DFT results

formula & space group & system & method & remark & surface energy per unit area [J m⁻²] \\
\hline
Zr6PdIn(100) surface & I4/mmm & 11.0-Å-thick slab & WC & doubtful: it includes the strain energy of another functional's geometry & 1.79 \\
KAuBr3(100) surface & C2/m & 21.5-Å-thick slab & vdW-DF3-opt2 & doubtful: it includes the strain energy of another functional's geometry & 0.23 \\
K2OsO2Cl4(101) surface & I4/mmm & 10.8-Å-thick slab & LDA & doubtful: it includes the strain energy of another functional's geometry & 0.14 \\
RuRh3(110) surface & P4/mmm & 3.8-Å-thick slab & r²SCAN & - & 2.76 \\
ZrAu(110) surface & P4/mmm & 10.7-Å-thick slab & rSCAN & doubtful: it includes the strain energy of another functional's geometry & 1.45 \\
ordered CdSe0.2Te0.8(100) surface & I-4m2 & 6.8-Å-thick slab & MACE-MPA-0 (machine-learned potential) & - & 0.19 \\
Cs2RbScF6(110) surface & Fm-3m & 6.6-Å-thick slab & LDA & doubtful: it includes the strain energy of another functional's geometry & 0.32 \\
Mg3ZnIn(100) surface & C2/m & 10.0-Å-thick slab & HSE & doubtful: it includes the strain energy of another functional's geometry & 0.61 \\
ordered V2In0.5Ga0.5C(11-20) surface & P-6m2 & 7.4-Å-thick slab & r²SCAN & - & 2.53 \\
Mg2Pd4AuBi & R-3m & (11-20) surface, 4.5 Å film & r2SCAN+SOC & doubtful: it includes the strain energy of another functional's geometry & 0.94 \\
Y3Sc2InN6(010) surface & Cmmm & 7.1-Å-thick slab & LDA & doubtful: it includes the strain energy of another functional's geometry & 1.39 \\
ordered MoP1.5As0.5(010) surface & Cm & 6.3-Å-thick slab & PET-OMAD-S (machine-learned potential) & - & 2.23 \\